Simulation summary

With HSE06, we obtain for As on the O site in corundum-type gallium sesquioxide (relaxed off-site As, interstitial–vacancy-like configuration, defect charge +5) a distance from As to O (the nearest O among the neighbors of As and of its starting site) of 1.73 Å, a distance from As to O (the 2nd nearest O among the neighbors of As and of its starting site) of 1.76 Å, a distance from As to O (the 3rd nearest O among the neighbors of As and of its starting site) of 2.03 Å, a distance from As to Ga (the nearest Ga among the neighbors of As and of its starting site) of 2.87 Å, a distance from As to Ga (the 2nd nearest Ga among the neighbors of As and of its starting site) of 2.89 Å and a distance from As to Ga (the 3rd nearest Ga among the neighbors of As and of its starting site) of 2.93 Å.